Q: What does PET-OMat-S (machine-learned potential) give for ordered Sr$_{0.5}$Ca$_{0.5}$Se$_3$ in P-4, tetragonal?
A: The bulk modulus B is 37 GPa.

Task: estimate the r2SCAN meta-GGA result for MnRuAl in P4/nmm, tetragonal.
Answer: bulk modulus B 236 GPa

Task: estimate the DFT (PBEsol) result for Ba$_3$SrAsSbBr$_2$ in Pm, monoclinic.
Answer: bulk modulus B 25 GPa

Q: What does rVV10 give for As$_3$PSe$_6$ in Pm, monoclinic?
A: The bulk modulus B is 31 GPa.

Q: What does PET-MAD-S 1.6 (machine-learned potential) give for Cd6Se3TeS2 in P31m?
A: The bulk modulus B is 50 GPa.

Task: estimate the MACE-MPA-0 (machine-learned potential) result for YLuInO$_2$ in I4mm, tetragonal.
Answer: bulk modulus B 53 GPa

Task: estimate the PET-OMAD-S (machine-learned potential) result for Hg$_3$Zn$_3$Se$_5$Te in P3m1, trigonal.
Answer: bulk modulus B 53 GPa

Q: What does DFT (PBEsol) give for Mg2Ge4TeS2Se3 in Cm?
A: The bulk modulus B is 60 GPa.

Q: What does DFT (PBEsol) give for Mg3Cd3S5Se in P3m1?
A: The bulk modulus B is 57 GPa.

Task: estimate the DFT-LDA result for Sn$_3$CGe$_2$ in I-4m2, tetragonal.
Answer: bulk modulus B 73 GPa

Q: What does MACE-MPA-0 (machine-learned potential) give for HfZr2Nb6Mo3 in Cmmm?
A: The bulk modulus B is 165 GPa.

Q: What does PET-OMat-S (machine-learned potential) give for Y$_2$Zn$_2$Te in P-6m2, hexagonal?
A: The bulk modulus B is 60 GPa.

Q: What does DFT (PBEsol) give for TiPdNiGa in F-43m, cubic?
A: The bulk modulus B is 180 GPa.

Task: estimate the DFT (PBEsol) result for Rb$_2$LiTcO$_4$ in I-4, tetragonal.
Answer: bulk modulus B 41 GPa

Task: estimate the PET-OMat-S (machine-learned potential) result for Zr4FeNi in P4/mmm.
Answer: bulk modulus B 113 GPa

Task: estimate the vdW-DF3-opt1 result for KNaCdTe2 in I-4m2.
Answer: bulk modulus B 21 GPa

Q: What does DFT (PBEsol) give for In2NiCu in P4/mmm?
A: The bulk modulus B is 116 GPa.

Q: What does DFT (PBEsol) give for Rb2SeI4 in I4/mmm?
A: The bulk modulus B is 9 GPa.

Q: What does DFT (PBEsol) give for ordered In$_{0.8}$Al$_{0.2}$Sb$_{0.6}$P$_{0.4}$ in Cm, monoclinic?
A: The bulk modulus B is 52 GPa.

Task: estimate the DFT (PBEsol) result for InGa2AlSb4 in C2/m.
Answer: bulk modulus B 60 GPa

Task: estimate the DFT (PBEsol) result for Mg6CuGa2 in P-62m.
Answer: bulk modulus B 52 GPa

Task: estimate the DFT (PBEsol) result for Co$_4$HfV$_3$ in Im-3m, cubic.
Answer: bulk modulus B 205 GPa

Q: What does DFT (PBEsol) give for PbGe$_2$Te$_3$ in Cm, monoclinic?
A: The bulk modulus B is 40 GPa.

Q: What does MACE-MPA-0 (machine-learned potential) give for Ti$_2$MoAl$_5$ in Pmm2, orthorhombic?
A: The bulk modulus B is 142 GPa.

Q: What does PET-OMat-S (machine-learned potential) give for SrSnS$_2$ in Pm, monoclinic?
A: The bulk modulus B is 38 GPa.

Task: estimate the HSE06 hybrid DFT result for Y4Sc2C3 in C2/m.
Answer: bulk modulus B 73 GPa

Q: What does DFT (PBEsol) give for Rh$_2$AgGe in P4/mmm, tetragonal?
A: The bulk modulus B is 205 GPa.

Task: estimate the DFT (PBEsol) result for YTlTeS in C2/m, monoclinic.
Answer: bulk modulus B 41 GPa

Q: What does PET-OMat-S (machine-learned potential) give for CoIrGe2 in Pmn21?
A: The bulk modulus B is 158 GPa.

Task: estimate the rVV10 result for BiSb$_3$S$_4$TeSe in Cm, monoclinic.
Answer: bulk modulus B 32 GPa

Q: What does EAM (force field) give for TiCo$_2$Al$_2$ in I4/mmm, tetragonal?
A: The bulk modulus B is 100 GPa.

Q: What does DFT (PBEsol) give for HfLi$_3$CuZn in R3m, rhombohedral?
A: The bulk modulus B is 62 GPa.